Computed values

formula; space group; method; E_form [eV atom⁻¹]
ThCoC; P4₂/mmc, No. 131; DFT (r2SCAN); -0.31